Computed values

At the PET-OMat-S (machine-learned potential) level, Ta2NbPO10 [Pm] shows a softest optical mode frequency at q = 0 (negative if unstable) of -501.6 1/cm.

At the GFN1-xTB (tight binding) level, InGa3O6 [Cm] (at 3 GPa) shows an atomic volume of 12 Å3/atom.

At the SevenNet-0 (machine-learned potential) level, TaWMo2P4 [Cm] (+2% biaxial strain in the (100) plane, other dimensions held) shows an energy relative to the unstrained structure of 17.01 meV atom⁻¹ and a mean biaxial stress (tension positive) of 8.413 GPa.

At the DFT-r2SCAN level, Pb3Hg2Te5 [C2/m] (+2.4% biaxial strain in the (100) plane, other dimensions held) shows an electronic density of states near the Fermi level (within about 0.2 eV) of 0.225 states/eV per atom.

At the PBE0@PBE level, SrMg2Bi2 [P-3m1] shows a calculated VBM–CBM gap of 1.7 eV.

According to DFT-PBEsol, Ta2Si6CGe7 [P3m1] has a density ρ of 5.409 g cm⁻³, a mean NN distance of 2.310 Å, an a-axis length of 3.714 Å, a length of lattice vector c of 27.01 Å and a ⟨dNN⟩ (Ta site, 4-fold coordination) of 2.537 Å.

According to DFT-PBEsol, Hf2ZrMoN4 [P3m1] (at 7.5 GPa) has an atomic volume of 11 Å3/atom.

According to MACE-MPA-0 (machine-learned potential), Pd2NiAg2Cu7 [Pmm2] has an enthalpy of formation of 0.0 eV atom⁻¹.

According to DFT-PBE, ZrMo2Cr [P2/m] has an atomic volume of 16 Å3/atom.

At the optB88-vdW level, Li6S2HI [C2] (remark: doubtful: it includes the strain energy of another functional's geometry) shows an enthalpy of formation of -1.2 eV atom⁻¹.

According to DFT-PBEsol, Sn2STe [Pm] (+1.5% biaxial strain in the (010) plane, other dimensions held) has a mean NN distance of 2.765 Å, a minimum first-shell coordination distance d_min of S of 2.627 Å and a first-shell S bond distance (max.) of 2.726 Å.

According to DFT-PBEsol, CrAu4 [I4/m] (on the lattice of TiAu4) has a magnetic moment of 0.8 μ_B/atom.

According to PBE+D3(BJ), Mo4Se5Te3 [P3m1] (+2.4% biaxial strain in the (0001) plane) has an a-axis length of 3.434 Å, a length of lattice vector c of 25.83 Å, a density ρ of 7.312 g cm⁻³, a mean NN distance of 2.593 Å, a minimum first-shell coordination distance d_min of Te of 2.712 Å and a first-shell Te bond distance (max.) of 2.713 Å.

According to PET-OMat-S (machine-learned potential), FeCo2Ni [R-3m] has an elastic stiffness constant C44 of 40.83 GPa, a Poisson's ratio (Hill) of 0.328, a polycrystalline P-wave velocity of 4.971 km/s, a speed of sound (shear waves, polycrystal) of 2.514 km/s and a Debye temperature from elastic constants of 377.0 K.

At the DFT-PBEsol level, 1T-TiSe2 [P-3m1] (+1.6% biaxial strain in the (0001) plane) shows an electronic density of states near the Fermi level (within about 0.2 eV) of 0.304 states/eV per atom and a Fermi-surface average of vF of 3.608 10⁵ m/s.

At the PET-OMAD-S (machine-learned potential) level, HgCdSTe [P3m1] (+1.5% uniaxial strain along [11-20], other dimensions held) shows an energy relative to the unstrained structure of 1.348 meV atom⁻¹ and an applied uniaxial stress (σ > 0 for tension) of 0.964 GPa.

At the DFT (LDA) level, Pt2CuAl [P4/mmm] (-1.5% uniaxial strain along [110]) shows an a-axis length of 3.881 Å, a length of lattice vector c of 3.503 Å, a density ρ of 15.13 g cm⁻³, a mean NN distance of 2.614 Å, a minimum first-shell coordination distance d_min of Al of 2.614 Å and a first-shell Al bond distance (max.) of 2.765 Å.

At the DFT-r2SCAN level, Pb2ZrSnO6 [Pmm2] (+0.75% uniaxial strain along [100]) shows a conduction-band effective mass of 0.35 m_e.

Experiment gives unstrained Mo3TlTe3 (P63/m) c = 4.591 Å. At the DFT-PBEsol level, Mo3TlTe3 [P63/m] (-0.5% biaxial strain in the (10-10) plane) shows a length of lattice vector c of 4.540 Å, a density ρ of 8.329 g cm⁻³, a mean NN distance of 2.834 Å, a minimum first-shell coordination distance d_min of Te of 2.805 Å, a first-shell Te bond distance (max.) of 2.848 Å and an ε⊥ (normal to the (10-10) plane) of 0.471 %.

According to DFT (LDA), Sr2ZrFeO6 [Fm-3m] has a magnetic moment of 0.2 μ_B/atom.

At the GFN1-xTB (tight binding) level, SiGe [Pmna] (-2% biaxial strain in the (001) plane) shows an atomic volume of 23 Å3/atom.

At the DFT-PBE level, CsPbClBr2 [P4/mmm] (at 1 GPa) shows a volume strain εV of -4.448 %.

According to DFT-PBEsol, GaAl2As3 [P3m1] has an a-axis length of 4.014 Å, a length of lattice vector c of 9.827 Å, a density ρ of 4.221 g cm⁻³, a mean NN distance of 2.456 Å, a minimum first-shell coordination distance d_min of As of 2.454 Å and a first-shell As bond distance (max.) of 2.463 Å.

According to DFT-HSE06, MgGaAlSe4 [I-4] has a calculated minimum direct energy gap of 3.344 eV.